Computed values

As solute at the CSL-matched Cu(111)‖Ru(0001) interface, substitution at the Cu site under greatest compression, one solute per 0.72 nm², 13:12 surface-cell ratio, relative rotation 16.1°, Ru under -2.7% and -2.7% strain by r²SCAN (remark: not checked against measurements; an idealized interface, with no sites tried inside the Ru) -> energy change on moving the solute from a substitutional site in bulk Cu to the segregation site 0.02 eV
Pd at the Σ11 (332)[1-10] symmetric tilt grain boundary of fcc Cu, area per solute atom of 1.20 nm² by RPBE (remark: the same calculation in r2SCAN missed its lab check) -> segregation energy at the preferred site with respect to the substitutional position in bulk Cu (negative = exothermic) -0.18 eV
Ta solute at the Cu(111)∥BLG coincidence-lattice interface, solute density one per 0.66 nm², 12:13 coincidence cell, 16.1° rotation, graphene strained by -1.5% and -1.5% by rev-vdW-DF2 (remark: not checked against measurements; an idealized interface, with no sites tried inside the graphene) -> segregation energy at the preferred site with respect to the substitutional position in bulk Cu (negative = exothermic) 0.15 eV
hafnium at the coincidence-lattice interface of copper (111) with the titanium-terminated (111) face of TiN, area per solute 0.66 nm², supercell with 4:3 surface cells, rotation angle 30°, in-plane strains in TiN of -2.4% and -2.4% by RPBE (remark: not checked against measurements; an idealized interface, with no sites tried inside the TiN) -> segregation energy at the preferred site with respect to the substitutional position in bulk Cu (negative = exothermic) -0.13 eV
interfacial In at coincident Cu(111)/3C-SiC(-1-1-1) (C-terminated), area per solute 0.72 nm², supercell with 13:9 surface cells, rotation angle 13.9°, in-plane strains in SiC of -1.4% and -1.4% by PBEsol (remark: not checked against measurements; an idealized interface, with no sites tried inside the SiC) -> segregation energy at the preferred site with respect to the substitutional position in bulk Cu (negative = exothermic) -0.07 eV
interfacial Mo at coincident Cu(111)/w-AlN(000-1) (N-terminated), solute substitution for Cu at a distance of 0.9 Å from the interface plane, one solute per 0.72 nm², 13:9 surface-cell coincidence, 13.9° rotation, strain on AlN -2.2% and -2.2% by r²SCAN (remark: not checked against measurements; an idealized interface, with no sites tried inside the AlN; the cell's two interfaces act on each other across the thin layer) -> energy change on moving the solute from a substitutional site in bulk Cu to the segregation site -0.51 eV
S at the coincidence interface of Cu(111) with two sheets of 2H-MoS2, area per solute 1.04 nm², supercell with 19:12 surface cells, rotation angle 6.6°, in-plane strains in MoS2 of -0.2% and -0.2% by RPBE+D4 (remark: not checked against measurements; an idealized interface, with no sites tried inside the MoS2) -> segregation energy at the preferred site with respect to the substitutional position in bulk Cu (negative = exothermic) -0.92 eV
Au at the coincidence interface of Cu(111) with N-terminated WC-type TaN(0001), substituting on the most open Cu site, one solute atom per 0.66 nm², matched at 4:3 surface cells, rotated by 30°, TaN strained by -0.6% and -0.6% by r²SCAN (remark: not checked against measurements; an idealized interface, with no sites tried inside the TaN) -> energy change on moving the solute from a substitutional site in bulk Cu to the segregation site -0.02 eV